DFT results

When cubic RbReF<sub>6</sub> (No. 225) is calculated with SevenNet-0 (machine-learned potential), the E<sub>f</sub> is -2.4 eV/atom.